Computed values

Li2Ni2Ga2Al (R-3m) by r2SCAN -> E<sub>f</sub> -0.45 eV/atom
BaLaBeO<sub>3</sub>F (P-6m2) by r2SCAN+rVV10 -> E<sub>f</sub> -3.25 eV/atom
Cs2Ag3Cu3Ge8Si6S24 (R3) by r2SCAN+rVV10 -> E<sub>f</sub> -0.54 eV/atom
lead beryllium titanium oxide PbBe<sub>4</sub>TiO<sub>7</sub> (P6<sub>3</sub>mc) by r2SCAN -> E<sub>f</sub> -2.79 eV/atom